Q: What does DFT (r2SCAN) give for LaZn3As3 in R-3?
A: The second-order elastic constant C11 is 125 GPa, the second-order elastic constant C12 is 36.4 GPa, the second-order elastic constant C13 is 33.1 GPa, the second-order elastic constant C33 is 114 GPa, the second-order elastic constant C44 is 28.0 GPa and the second-order elastic constant C14 is 1.3 GPa.